First-principles data

Within GGA-PBEsol, Cs2RbRhF6 (R-3) (+0.75% shear strain between [11-20] and [0001]) is found to have a lowest optical phonon frequency at Γ (imaginary shown as negative) of 14.74 cm-1, an average ε∞ of 2.560 and a directionally averaged long-wavelength refractive index of 1.600.

In1 Ni1 (P6/mmm) (on the lattice of CuIn) was studied in GGA-PBEsol, where its in-plane ρλ product equals 36.09 10⁻¹⁶ Ω m² and its ρ0λ along c equals 6.250 10⁻¹⁶ Ω m².

Within N12, Au1 Cd1 Cu1 Si1 Te4 (I-4) is found to have a polycrystalline shear wave velocity of 1.762 km/s and a Debye characteristic temperature from elastic data of 191.6 K.

Ca4 Hg1 O5 (I4/m) was studied in r²SCAN, where its theoretical density equals 5.281 g cm⁻³, its mean NN distance equals 2.354 Å, its unit cell dimension a equals 7.609 Å, its lattice parameter c equals 4.789 Å and its average Ca-site bond length (6 nearest neighbors) equals 2.389 Å.

Within r²SCAN, Ba2 Hf1 N4 Zr1 (I-4) is found to have a direction-averaged hole mass mh (harmonic mean) of 0.844 m_e, a maximum phonon frequency at Γ (simulation cell) of 801.2 cm-1 and an E_mix (ref. BaZrN2 and BaHfN2, both I-42d) of 0.543 meV/atom.

Hf3Se4Te2 (C2/m) (-4.5% biaxial strain in the (100) plane) was studied in rVV10, where its lowest optical phonon frequency at Γ (imaginary shown as negative) equals 37.35 cm-1.

Within GGA-PBEsol, cadmium difluoride (Pnma) is found to have a formation energy from the elements of -2.1 eV per atom. As measured, CdF2 (Fm-3m) has a formation enthalpy of -700.4 kJ/mol (298 K, fluorine bomb calorimetry).

Al3 As2 P1 (P3m1) was studied in SevenNet-l3i5 (machine-learned potential), where its formation energy from the elements equals -0.5 eV per atom.

Cu1 Mg1 Ni1 Y1 (F-43m) (on the lattice of MgScNiCu) was studied in r²SCAN, where its electronic density of states near the Fermi level (within about 0.2 eV) equals 0.567 states/eV per atom, its average electron speed at the Fermi level equals 5.970 10⁵ m/s, its maximum site-projected spin moment equals 0.000 μ_B, its orientationally averaged unscreened plasma frequency equals 5.869 eV and its ⟨ρλ⟩ (orientational average) equals 9.005 10⁻¹⁶ Ω m².

Re1 Ti2 V9 (Cmmm) (+1% biaxial strain in the (010) plane) was studied in r²SCAN (remark: without LO-TO splitting), where its top zone-centre optical mode equals 272 cm-1.

Within mBEEF, Cu1 La2 O2 (I4/mmm) (on the lattice of La2ZnO2) is found to have a computed band gap of 0.0 eV.

Al4 Hf1 Ti2 (I4/mmm) was studied in GGA-PBEsol, where its formation energy from the elements equals -0.4 eV per atom.